crystal	symmetry	system	functional	nearest-neighbour Be–Te distance, charge state -1 [Å]	off-centre displacement of the Be atom at charge -1 [Å]
BiSbTe$_{3}$	P2/m	point defect Be$_{\mathrm{Bi}}$, alloy with ordered site occupancies	HSE06 hybrid DFT	2.39	1.09